Calculated properties

We ran rev-vdW-DF2 on arsenic replacing tellurium (6-fold site) in GeBi2Te4 (No. 166) (1/16 substitution) and found that its substitution energy is 0.93 eV.